First-principles data

| Compound | Case | Theory | Remark | Stable charge with the Fermi level at the VBM of GaN [e] | Stable charge with the Fermi level at the CBM of GaN [e] |
|---|---|---|---|---|---|
| Si on Ga's site with added H near the interface of Si3N4 on the polar faces of GaN | 0.8 Å into the GaN from interface 1, the Ga face, (0001), of GaN against Si3N4 | HSE06 hybrid DFT | one site in one model; shallow levels aren't counted; its depth differs with its charge | 2 | 0.00 |
| an N vacancy with added H near the interface of Al2O3 on GaN(0001) | 6.2 Å into the GaN from interface 2, the N face, (000-1), of GaN against Al2O3 | TASK | one site in one model; shallow levels aren't counted; the passivant doesn't stay bonded at the defect | 2 | 0.00 |